Relaxed structures from a DFT study of Mn substituting for Cu at the coincidence interface of Al-terminated θ-CuAl2(001) with Ta-terminated WC-type TaN(0001)

They can include metastable forms and reference structures, such as a clean host or a free molecule. Learned potentials proposed many of the starting structures, and made any amorphous part.

A periodic cell (Al62Cu30MnN45Ta60, net moment 2.4 μB), relaxed in r2SCAN with the first 48 atoms held:
198
Lattice="6.0007 6.0007 0 -12.0015 6.0007 0 -0.9272 -0.064 23.9931" pbc="T T T"
Cu -1.676 2.666 0.045
Cu 0.016 4.354 0.049
Al -8.408 5.082 0.227
Al -3.831 6.52 0.214
Al -1 6.489 0.239
Al 1.745 6.916 0.224
Al -7.107 9.763 0.186
Al -3.812 3.678 0.258
Al -6.543 7.135 0.324
Al -4.467 9.224 0.326
Al 0.644 2.031 0.43
Al 2.367 4.183 0.426
Al 4.484 6.301 0.42
Al -0.233 8.9 1.346
N -9.531 5.256 20.32
N -7.523 7.259 20.347
N -5.535 9.249 20.348
N -1.137 2.862 20.418
N -3.934 3.651 20.368
N -6.737 4.447 20.389
N 0.883 4.844 20.41
N -1.928 5.659 20.368
N -12.331 6.046 20.366
N -4.745 6.469 20.356
N 2.879 6.842 20.411
N 0.071 7.654 20.395
N -10.321 8.055 20.365
N -2.721 8.462 20.39
N -8.333 10.058 20.376
Ta -4.314 2.047 21.843
Ta -5.137 4.861 21.806
Ta -7.973 5.676 21.791
Ta -0.339 6.023 21.839
Ta -10.721 6.429 21.774
Ta -3.154 6.846 21.805
Ta -8.712 8.436 21.81
Ta -3.969 9.682 21.793
Ta -6.727 10.421 21.815
Ta -1.525 1.22 21.89
Ta 0.488 3.234 21.888
Ta -2.366 4.076 21.852
Ta 2.478 5.23 21.939
Ta -5.948 7.657 21.87
Ta -1.124 8.832 21.93
Cu -6.841 4.748 23.86
Cu -3.059 8.53 23.858
Cu -11.805 5.641 23.961
Cu -9.945 7.494 23.956
Cu -8.287 8.484 1.94
Cu -5.85 10.941 1.94
Cu -2.879 2.028 1.977
Cu -5.421 5.377 2.05
Cu 0.535 5.544 2.001
Cu -2.675 8.133 2.087
Al -1.422 4.019 2.451
Al -9.772 6.387 2.513
Al -0.654 1.249 3.031
Al 1.37 3.266 3.009
Al -7.824 4.437 3.205
Al -4.652 3.219 3.329
Al 4.199 4.408 3.27
Al -3.377 6.079 3.313
Al -6.554 7.313 3.267
Al -4.607 9.255 3.273
Al 2.354 6.219 3.406
Al -0.611 7.301 3.415
Cu -8.709 8.156 4.256
Cu -5.65 11.299 4.289
Cu -2.622 2.303 4.367
Cu 0.227 5.167 4.378
Cu -5.692 5.296 4.392
Cu -2.652 8.283 4.487
Al -3.612 4.329 5.442
Al -10.735 7.28 5.41
Al -6.75 9.269 5.417
Al -6.639 3.267 5.526
Al 2.276 4.25 5.546
Al 4.242 6.263 5.532
Al -4.748 7.42 5.53
Al -7.786 6.15 5.592
Al 1.223 7.236 5.639
Al -0.618 3.154 5.672
Al -1.778 6.228 5.702
Al -3.715 10.294 5.726
Cu -8.799 8.213 6.677
Cu -5.791 11.416 6.723
Cu -2.756 2.315 6.79
Cu -5.551 5.334 6.752
Cu 0.213 5.203 6.854
Cu -2.599 8.357 6.961
Cu -5.378 9.036 7.39
Al -5.319 2.8 7.806
Al -7.902 10.274 7.791
Al -7.561 4.433 7.987
Al -3.182 4.686 8.002
Al -9.764 6.229 8.021
Al -6.851 7.148 8.045
Al 1.36 3.365 8.121
Al 2.036 6.177 8.214
Al -1.217 6.662 8.333
Al -1.164 1.009 8.367
Cu -1.05 3.56 8.368
Al -4.113 7.191 8.45
Cu -3.662 9.73 8.942
Cu -5.847 10.921 9.036
Cu -5.374 5.064 9.099
Cu -8.733 8.255 9.108
Mn -3.314 2.411 9.174
Al 0.213 7.632 10.637
Al -1.229 2.828 10.792
Al 0.893 4.799 10.77
Al -9.586 5.317 10.834
Al -1.834 5.679 10.791
Al -2.682 8.381 10.818
Al -5.435 9.245 10.831
Al -8.227 10.04 10.772
Al 1.645 2.066 10.857
Al -4.015 3.874 10.934
Al -6.872 4.438 10.851
Al -4.76 6.521 10.933
Al 2.96 6.711 10.868
Al -7.473 7.196 10.852
Al -0.305 0.15 10.975
Ta -4.297 2.048 13.104
Ta 0.496 3.241 13.1
Ta -2.287 4.056 13.119
Ta 2.509 5.232 13.103
Ta -7.91 5.649 13.108
Ta -0.27 6.048 13.091
Ta -10.688 6.444 13.141
Ta -3.09 6.837 13.113
Ta -5.908 7.66 13.119
Ta -8.702 8.454 13.142
Ta -1.086 8.834 13.084
Ta -3.887 9.642 13.145
Ta -6.691 10.443 13.144
Ta -1.5 1.252 13.155
Ta -5.118 4.857 13.168
N -1.113 2.864 14.597
N -3.912 3.654 14.585
N -6.725 4.448 14.589
N 0.895 4.851 14.575
N -9.512 5.255 14.595
N -1.898 5.66 14.581
N -12.314 6.056 14.601
N -4.714 6.467 14.598
N 2.885 6.852 14.587
N -7.514 7.258 14.589
N 0.101 7.652 14.577
N -10.316 8.065 14.594
N -2.7 8.447 14.578
N -5.51 9.26 14.595
N -8.312 10.058 14.596
Ta -1.515 1.254 16.041
Ta -4.311 2.05 16.028
Ta 0.487 3.255 16.032
Ta -2.311 4.053 16.029
Ta -5.112 4.849 16.032
Ta 2.487 5.252 16.033
Ta -7.913 5.649 16.024
Ta -0.307 6.051 16.024
Ta -10.716 6.455 16.031
Ta -3.107 6.85 16.025
Ta -5.911 7.651 16.027
Ta -8.714 8.453 16.029
Ta -1.108 8.847 16.024
Ta -3.91 9.649 16.024
Ta -6.714 10.454 16.032
N -1.121 2.856 17.494
N -3.919 3.651 17.485
N -6.72 4.447 17.479
N 0.881 4.854 17.492
N -9.52 5.253 17.469
N -1.915 5.654 17.483
N -12.327 6.058 17.483
N -4.719 6.454 17.477
N 2.88 6.854 17.495
N -7.52 7.254 17.473
N 0.082 7.652 17.486
N -10.325 8.061 17.48
N -2.712 8.452 17.479
N -5.52 9.254 17.475
N -8.325 10.059 17.484
Ta -4.323 2.047 18.947
Ta -2.322 4.051 18.942
Ta -5.123 4.848 18.931
Ta -7.92 5.648 18.917
Ta -0.319 6.051 18.945
Ta -10.726 6.454 18.916
Ta -3.119 6.852 18.929
Ta -5.922 7.651 18.925
Ta -8.723 8.454 18.926
Ta -3.919 9.649 18.918
Ta -6.725 10.453 18.928
Ta -1.524 1.253 18.957
Ta 0.476 3.253 18.955
Ta 2.477 5.252 18.958
Ta -1.12 8.849 18.951

A periodic cell (Al62Cu30MnN45Ta60, net moment 3.1 μB), relaxed in r2SCAN with the first 48 atoms held:
198
Lattice="6.0007 6.0007 0 -12.0015 6.0007 0 -0.9272 -0.064 23.9931" pbc="T T T"
Cu -1.676 2.666 0.045
Cu 0.016 4.354 0.049
Al -8.408 5.082 0.227
Al -3.831 6.52 0.214
Al -1 6.489 0.239
Al 1.745 6.916 0.224
Al -7.107 9.763 0.186
Al -3.812 3.678 0.258
Al -6.543 7.135 0.324
Al -4.467 9.224 0.326
Al 0.644 2.031 0.43
Al 2.367 4.183 0.426
Al 4.484 6.301 0.42
Al -0.233 8.9 1.346
N -9.531 5.256 20.32
N -7.523 7.259 20.347
N -5.535 9.249 20.348
N -1.137 2.862 20.418
N -3.934 3.651 20.368
N -6.737 4.447 20.389
N 0.883 4.844 20.41
N -1.928 5.659 20.368
N -12.331 6.046 20.366
N -4.745 6.469 20.356
N 2.879 6.842 20.411
N 0.071 7.654 20.395
N -10.321 8.055 20.365
N -2.721 8.462 20.39
N -8.333 10.058 20.376
Ta -4.314 2.047 21.843
Ta -5.137 4.861 21.806
Ta -7.973 5.676 21.791
Ta -0.339 6.023 21.839
Ta -10.721 6.429 21.774
Ta -3.154 6.846 21.805
Ta -8.712 8.436 21.81
Ta -3.969 9.682 21.793
Ta -6.727 10.421 21.815
Ta -1.525 1.22 21.89
Ta 0.488 3.234 21.888
Ta -2.366 4.076 21.852
Ta 2.478 5.23 21.939
Ta -5.948 7.657 21.87
Ta -1.124 8.832 21.93
Cu -6.841 4.748 23.86
Cu -3.059 8.53 23.858
Cu -11.805 5.641 23.961
Cu -9.945 7.494 23.956
Cu -8.234 8.461 1.939
Cu -5.795 10.908 1.936
Cu -2.864 2.03 1.959
Cu 0.594 5.522 2.009
Cu -5.356 5.347 2.052
Cu -2.612 8.109 2.094
Al -1.373 4.016 2.443
Al -9.704 6.365 2.521
Al -0.593 1.222 2.992
Al 1.436 3.243 3.03
Al -7.733 4.417 3.247
Al -4.598 3.217 3.342
Al -3.297 6.067 3.312
Al -6.463 7.291 3.261
Al -4.522 9.24 3.281
Al -7.723 10.392 3.268
Al 2.451 6.212 3.389
Al -0.537 7.283 3.418
Cu -2.499 2.327 4.314
Cu -8.613 8.139 4.252
Cu -5.529 11.318 4.269
Cu 0.372 5.198 4.406
Cu -5.57 5.284 4.418
Cu -2.554 8.259 4.497
Al -3.463 4.343 5.447
Al -6.596 9.241 5.374
Al 2.452 4.263 5.523
Al 4.381 6.287 5.524
Al -10.641 7.304 5.452
Al -6.521 3.234 5.575
Al -7.663 6.106 5.613
Al 1.365 7.286 5.622
Al -4.624 7.377 5.554
Al -0.487 3.223 5.653
Al -1.605 6.227 5.744
Al -3.594 10.251 5.736
Cu -8.605 8.18 6.65
Cu -2.584 2.358 6.708
Cu -5.644 11.357 6.69
Cu -5.412 5.279 6.783
Cu 0.466 5.253 6.876
Cu -2.485 8.292 6.977
Cu -5.289 8.991 7.397
Al -7.78 10.286 7.733
Al -5.032 2.783 7.94
Al 1.462 3.185 7.918
Al -7.406 4.348 7.982
Al -3.002 4.718 8.007
Al -9.611 6.216 8.004
Al 2.404 6.287 8.038
Al -0.651 1.242 8.133
Al -6.742 7.083 8.102
Al -0.962 6.696 8.395
Al -4.011 7.182 8.504
Cu -0.738 3.943 8.627
Cu -3.523 9.685 8.919
Cu -2.741 2.415 9.015
Cu -5.264 5.029 9.134
Cu -8.62 8.296 9.085
Mn -5.74 10.936 9.095
Al -8.184 10.115 10.694
Al 1.679 2.087 10.794
Al -3.953 3.633 10.833
Al -6.88 4.406 10.832
Al 0.825 4.826 10.752
Al -9.616 5.262 10.843
Al -1.889 5.634 10.808
Al 2.79 6.886 10.832
Al 0.018 7.637 10.825
Al -5.413 9.145 10.828
Al -0.423 0.285 10.947
Al -1.201 2.91 10.861
Al -7.474 7.174 10.851
Al -2.697 8.363 10.861
Al -4.726 6.472 10.952
Ta -1.545 1.266 13.147
Ta -4.345 2.046 13.119
Ta 0.484 3.242 13.096
Ta -2.33 4.058 13.121
Ta -5.133 4.838 13.148
Ta 2.487 5.243 13.077
Ta -7.928 5.641 13.098
Ta -0.314 6.035 13.129
Ta -10.712 6.452 13.124
Ta -3.112 6.833 13.145
Ta -5.924 7.653 13.116
Ta -8.707 8.457 13.118
Ta -1.124 8.834 13.127
Ta -6.707 10.455 13.112
Ta -3.91 9.635 13.156
N -1.133 2.865 14.594
N -3.938 3.652 14.595
N -6.739 4.451 14.593
N 0.88 4.848 14.574
N -9.531 5.26 14.587
N -1.923 5.655 14.601
N -12.333 6.061 14.584
N -4.733 6.454 14.598
N 2.859 6.851 14.589
N -7.531 7.257 14.579
N 0.064 7.65 14.598
N -10.327 8.065 14.58
N -2.724 8.447 14.602
N -5.534 9.262 14.589
N -8.325 10.064 14.573
Ta -1.529 1.253 16.036
Ta -4.329 2.048 16.035
Ta 0.474 3.253 16.028
Ta -2.327 4.049 16.036
Ta -5.128 4.848 16.032
Ta 2.474 5.252 16.026
Ta -7.928 5.652 16.02
Ta -0.324 6.047 16.036
Ta -10.729 6.457 16.02
Ta -3.125 6.848 16.037
Ta -5.927 7.652 16.024
Ta -8.727 8.455 16.017
Ta -1.126 8.848 16.038
Ta -3.927 9.651 16.026
Ta -6.729 10.457 16.021
N -1.129 2.854 17.493
N -3.93 3.649 17.489
N -6.731 4.449 17.483
N 0.873 4.852 17.492
N -9.531 5.255 17.467
N -1.927 5.651 17.49
N -12.336 6.059 17.476
N -4.732 6.454 17.48
N 2.87 6.851 17.494
N -7.531 7.256 17.469
N 0.071 7.651 17.494
N -10.333 8.061 17.474
N -2.726 8.453 17.485
N -5.532 9.255 17.472
N -8.334 10.06 17.477
Ta -4.328 2.046 18.949
Ta -2.327 4.049 18.944
Ta -5.129 4.848 18.932
Ta -7.926 5.649 18.916
Ta -0.324 6.05 18.948
Ta -10.731 6.455 18.913
Ta -3.126 6.851 18.933
Ta -5.928 7.652 18.924
Ta -8.728 8.455 18.922
Ta -3.925 9.65 18.918
Ta -6.73 10.453 18.924
Ta -1.529 1.253 18.955
Ta 0.472 3.252 18.953
Ta 2.473 5.251 18.956
Ta -1.126 8.85 18.955

A slab (Al62Cu30MnN45Ta60, net moment 2.3 μB), relaxed in r2SCAN with the first 48 atoms held:
198
Lattice="6.0007 6.0007 0 -12.0015 6.0007 0 0 0 35.52" pbc="T T F"
N 1.68 2.054 13.746
N -9.531 5.256 13.701
N -1.928 5.659 13.749
N 5.671 6.046 13.747
N -4.745 6.469 13.737
N -7.523 7.259 13.728
N -5.535 9.249 13.729
N -1.137 2.862 13.8
N -3.934 3.651 13.75
N 3.668 4.057 13.757
N -6.737 4.447 13.77
N 0.883 4.844 13.791
N 2.879 6.842 13.792
N 0.071 7.654 13.776
N -2.721 8.462 13.771
Ta -2.366 4.076 15.233
Ta -5.137 4.861 15.187
Ta -7.973 5.676 15.172
Ta -0.339 6.023 15.22
Ta -10.721 6.429 15.155
Ta -3.154 6.846 15.186
Ta 1.687 8.048 15.224
Ta -8.712 8.436 15.191
Ta -3.969 9.682 15.174
Ta -6.727 10.421 15.196
Ta -1.525 1.22 15.271
Ta 0.488 3.234 15.269
Ta 2.478 5.23 15.32
Ta -5.948 7.657 15.251
Ta -1.124 8.832 15.311
Cu -6.841 4.748 17.242
Cu -3.059 8.53 17.239
Cu -9.945 7.494 17.337
Cu -5.804 11.642 17.342
Cu -2.603 2.602 17.419
Cu -0.912 4.29 17.423
Al -4.739 3.614 17.632
Al -9.335 5.018 17.601
Al -1.927 6.425 17.613
Al -4.758 6.456 17.589
Al 0.818 6.852 17.598
Al -8.035 9.699 17.561
Al -7.471 7.071 17.698
Al -5.394 9.16 17.7
Al -0.283 1.967 17.804
Al 1.44 4.119 17.8
Al 3.557 6.237 17.795
Al -1.16 8.836 18.72
Ta -1.534 1.257 6.513
Ta 0.467 3.257 6.513
Ta -2.331 4.054 6.514
Ta -5.13 4.853 6.507
Ta 2.467 5.257 6.514
Ta -7.932 5.655 6.5
Ta -0.33 6.055 6.515
Ta -10.735 6.457 6.503
Ta -3.13 6.854 6.507
Ta -5.932 7.655 6.5
Ta 1.669 8.055 6.515
Ta -8.734 8.458 6.504
Ta -1.129 8.854 6.508
Ta -3.931 9.655 6.5
Ta -6.734 10.458 6.504
N 1.665 2.059 7.98
N -1.133 2.856 7.989
N -3.932 3.654 7.987
N 3.665 4.059 7.981
N -6.732 4.454 7.979
N 0.868 4.856 7.99
N -9.534 5.257 7.973
N -1.931 5.655 7.987
N 5.665 6.059 7.98
N -4.732 6.455 7.978
N 2.868 6.856 7.99
N -7.534 7.257 7.973
N 0.069 7.655 7.988
N -2.731 8.455 7.979
N -5.534 9.258 7.973
Ta -1.528 1.251 9.416
Ta 0.472 3.252 9.415
Ta -2.326 4.05 9.414
Ta -5.126 4.849 9.405
Ta 2.473 5.251 9.417
Ta -7.927 5.65 9.396
Ta -0.326 6.05 9.416
Ta -10.729 6.452 9.399
Ta -3.126 6.85 9.405
Ta -5.927 7.651 9.397
Ta 1.674 8.05 9.416
Ta -8.729 8.452 9.401
Ta -1.125 8.849 9.409
Ta -3.927 9.65 9.396
Ta -6.729 10.452 9.401
N -9.531 5.253 10.846
N 1.668 2.058 10.859
N -1.13 2.853 10.879
N -3.93 3.651 10.87
N 3.667 4.057 10.863
N -6.73 4.449 10.861
N 0.871 4.853 10.88
N -1.928 5.653 10.87
N 5.666 6.056 10.86
N -4.731 6.454 10.858
N 2.87 6.853 10.88
N -7.53 7.255 10.851
N 0.07 7.653 10.875
N -2.726 8.454 10.861
N -5.531 9.254 10.851
Ta -1.529 1.252 12.337
Ta 0.471 3.251 12.336
Ta -2.327 4.05 12.325
Ta -5.129 4.849 12.31
Ta 2.473 5.251 12.34
Ta -7.926 5.649 12.295
Ta -0.324 6.051 12.329
Ta -10.73 6.453 12.293
Ta -3.126 6.852 12.31
Ta -5.928 7.652 12.303
Ta 1.673 8.048 12.33
Ta -8.728 8.453 12.305
Ta -1.126 8.85 12.333
Ta -3.925 9.65 12.295
Ta -6.73 10.452 12.305
Cu -3.778 1.971 19.346
Cu -9.137 8.395 19.319
Cu -6.727 10.847 19.3
Cu -0.319 5.453 19.371
Cu -6.335 5.256 19.452
Cu -3.561 8.009 19.46
Al -2.298 3.963 19.835
Al -10.624 6.304 19.89
Al -1.5 1.165 20.363
Al 0.525 3.19 20.393
Al -5.471 9.16 20.638
Al -2.687 10.334 20.635
Al -5.531 3.135 20.721
Al 3.395 4.306 20.677
Al -4.259 5.956 20.672
Al -7.379 7.198 20.663
Al 1.534 6.138 20.755
Al -1.477 7.209 20.772
Cu -9.501 8.093 21.63
Cu -6.419 11.24 21.627
Cu -3.446 2.226 21.71
Cu -0.542 5.147 21.76
Cu -6.511 5.16 21.835
Cu -3.52 8.163 21.851
Al 0.443 1.274 22.751
Al -7.419 9.17 22.831
Al -1.435 3.171 22.948
Al -4.423 4.245 22.864
Al 1.541 4.202 22.867
Al 3.487 6.179 22.873
Al -8.556 6.064 22.971
Al -2.551 6.111 23.017
Al -5.566 7.211 23.026
Al 0.434 7.213 23.026
Al -1.518 9.101 23.017
Al -4.489 10.183 23.07
Cu -9.45 8.178 24.02
Cu -3.515 2.271 24.099
Cu -6.515 11.269 24.054
Cu -6.417 5.058 24.246
Cu -0.449 5.197 24.264
Cu -3.583 8.162 24.316
Cu -5.946 9.003 24.921
Al -10.49 6.26 25.101
Al -1.457 1.223 25.204
Al 0.65 3.133 25.185
Al 3.55 4.143 25.23
Al 1.662 6.089 25.314
Al -7.566 7.064 25.327
Al -2.564 10.223 25.354
Al -4.142 4.56 25.497
Al -0.038 8.624 25.46
Cu -1.838 3.641 25.578
Al -2.089 6.67 25.566
Al -4.885 7.114 26.263
Cu -3.652 2.185 26.461
Cu -6.392 5.08 26.64
Cu -6.342 11.297 26.555
Mn -9.432 8.058 26.719
Cu -4.511 9.516 26.942
Al -0.439 5.012 27.051
Al -7.053 9.084 27.319
Al 0.166 1.966 27.525
Al 2.116 4.274 27.566
Al -10.173 5.818 27.697
Al 3.852 6.396 27.716
Al -3.007 5.524 27.92
Al -1.19 7.537 27.973
Al -5.061 3.461 28.124
Al -7.767 6.685 28.117
Al 1.285 6.746 28.097
Al -2.201 10.014 28.075
Al -2.139 3.088 28.193
Al -3.784 7.937 28.703
Al -5.495 5.907 29.014

A slab (Al62Cu30MnN45Ta60, net moment 2.2 μB), relaxed in r2SCAN with the first 48 atoms held:
198
Lattice="6.0007 6.0007 0 -12.0015 6.0007 0 0 0 35.52" pbc="T T F"
N 1.68 2.054 13.746
N -9.531 5.256 13.701
N -1.928 5.659 13.749
N 5.671 6.046 13.747
N -4.745 6.469 13.737
N -7.523 7.259 13.728
N -5.535 9.249 13.729
N -1.137 2.862 13.8
N -3.934 3.651 13.75
N 3.668 4.057 13.757
N -6.737 4.447 13.77
N 0.883 4.844 13.791
N 2.879 6.842 13.792
N 0.071 7.654 13.776
N -2.721 8.462 13.771
Ta -2.366 4.076 15.233
Ta -5.137 4.861 15.187
Ta -7.973 5.676 15.172
Ta -0.339 6.023 15.22
Ta -10.721 6.429 15.155
Ta -3.154 6.846 15.186
Ta 1.687 8.048 15.224
Ta -8.712 8.436 15.191
Ta -3.969 9.682 15.174
Ta -6.727 10.421 15.196
Ta -1.525 1.22 15.271
Ta 0.488 3.234 15.269
Ta 2.478 5.23 15.32
Ta -5.948 7.657 15.251
Ta -1.124 8.832 15.311
Cu -6.841 4.748 17.242
Cu -3.059 8.53 17.239
Cu -9.945 7.494 17.337
Cu -5.804 11.642 17.342
Cu -2.603 2.602 17.419
Cu -0.912 4.29 17.423
Al -4.739 3.614 17.632
Al -9.335 5.018 17.601
Al -1.927 6.425 17.613
Al -4.758 6.456 17.589
Al 0.818 6.852 17.598
Al -8.035 9.699 17.561
Al -7.471 7.071 17.698
Al -5.394 9.16 17.7
Al -0.283 1.967 17.804
Al 1.44 4.119 17.8
Al 3.557 6.237 17.795
Al -1.16 8.836 18.72
Ta -1.534 1.257 6.513
Ta 0.467 3.257 6.513
Ta -2.331 4.054 6.514
Ta -5.13 4.853 6.507
Ta 2.467 5.257 6.514
Ta -7.932 5.655 6.5
Ta -0.331 6.055 6.515
Ta -10.735 6.458 6.503
Ta -3.13 6.854 6.507
Ta -5.932 7.655 6.5
Ta 1.67 8.055 6.515
Ta -8.734 8.458 6.504
Ta -1.129 8.854 6.508
Ta -3.931 9.655 6.5
Ta -6.734 10.458 6.504
N 1.665 2.059 7.98
N -1.133 2.856 7.989
N -3.932 3.654 7.987
N 3.666 4.059 7.981
N -6.732 4.454 7.979
N 0.868 4.856 7.99
N -9.534 5.257 7.973
N -1.931 5.655 7.987
N 5.665 6.059 7.98
N -4.732 6.455 7.978
N 2.868 6.856 7.99
N -7.534 7.257 7.973
N 0.069 7.655 7.988
N -2.731 8.455 7.979
N -5.534 9.258 7.973
Ta -1.528 1.251 9.416
Ta 0.472 3.252 9.415
Ta -2.326 4.05 9.414
Ta -5.126 4.849 9.405
Ta 2.473 5.251 9.417
Ta -7.927 5.65 9.396
Ta -0.326 6.05 9.416
Ta -10.729 6.452 9.398
Ta -3.125 6.85 9.405
Ta -5.927 7.651 9.397
Ta 1.674 8.05 9.416
Ta -8.729 8.452 9.401
Ta -1.125 8.849 9.409
Ta -3.926 9.65 9.396
Ta -6.729 10.452 9.401
N -9.531 5.253 10.846
N 1.668 2.058 10.859
N -1.13 2.853 10.879
N -3.93 3.651 10.87
N 3.667 4.057 10.863
N -6.73 4.449 10.861
N 0.871 4.853 10.88
N -1.928 5.653 10.87
N 5.666 6.056 10.86
N -4.731 6.454 10.858
N 2.871 6.853 10.88
N -7.53 7.255 10.851
N 0.071 7.653 10.875
N -2.726 8.454 10.861
N -5.531 9.254 10.851
Ta -1.528 1.252 12.337
Ta 0.471 3.251 12.336
Ta -2.327 4.05 12.325
Ta -5.129 4.849 12.31
Ta 2.473 5.251 12.34
Ta -7.926 5.649 12.295
Ta -0.324 6.051 12.329
Ta -10.73 6.453 12.293
Ta -3.126 6.852 12.31
Ta -5.928 7.652 12.303
Ta 1.673 8.048 12.329
Ta -8.728 8.453 12.305
Ta -1.126 8.85 12.333
Ta -3.925 9.65 12.295
Ta -6.73 10.452 12.305
Cu -3.783 1.974 19.349
Cu -9.141 8.391 19.316
Cu -6.729 10.839 19.302
Cu -0.321 5.445 19.368
Cu -6.336 5.253 19.457
Cu -3.556 7.993 19.454
Al -2.292 3.949 19.856
Al -10.623 6.301 19.882
Al -1.515 1.151 20.368
Al 0.528 3.17 20.398
Al -5.462 9.151 20.635
Al -2.677 10.326 20.624
Al -5.536 3.129 20.732
Al 3.384 4.297 20.675
Al -4.258 5.956 20.679
Al 1.527 6.125 20.75
Al -7.389 7.203 20.668
Al -1.474 7.202 20.762
Cu -9.504 8.098 21.639
Cu -6.42 11.23 21.618
Cu -3.467 2.194 21.726
Cu -0.561 5.118 21.742
Cu -6.513 5.171 21.834
Cu -3.51 8.159 21.852
Al 0.444 1.272 22.735
Al -7.447 9.161 22.841
Al -1.472 3.132 22.947
Al -4.394 4.228 22.857
Al 1.528 4.187 22.889
Al 3.468 6.151 22.875
Al -8.582 6.066 22.967
Al -2.552 6.121 23.009
Al -5.559 7.231 23.013
Al 0.417 7.172 23.021
Al -1.505 9.098 22.989
Al -4.492 10.152 23.068
Cu -6.509 11.256 24.016
Cu -3.551 2.208 24.126
Cu -9.457 8.191 24.068
Cu -6.385 5.06 24.212
Cu -0.512 5.149 24.232
Cu -3.557 8.148 24.349
Cu -5.97 8.98 24.92
Al -10.493 6.244 25.074
Al 0.549 3.076 25.163
Al -1.509 1.139 25.272
Al 3.636 4.137 25.323
Al 1.602 5.96 25.321
Al -7.566 7.042 25.314
Al -2.544 10.258 25.301
Al -4.24 4.428 25.517
Al -0.169 8.527 25.476
Cu -1.944 3.593 25.571
Al -2.165 6.521 25.619
Al -4.925 7.003 26.185
Cu -3.728 2.049 26.494
Mn -6.238 11.228 26.541
Cu -6.427 5.056 26.594
Cu -9.402 7.933 26.717
Cu -4.358 9.34 26.832
Al -0.469 4.871 27.021
Al -6.912 9.023 27.407
Al 0.15 1.646 27.486
Al 1.943 4.046 27.537
Al -10.086 5.61 27.708
Al 3.792 6.067 27.692
Al -3.015 5.262 27.925
Al -2.056 9.837 27.984
Al -5.183 3.311 28.091
Al -7.745 6.645 28.123
Al -1.175 7.308 28.058
Al -2.095 2.859 28.173
Al 1.287 6.563 28.156
Al -3.749 7.746 28.6
Al -5.49 5.757 28.975
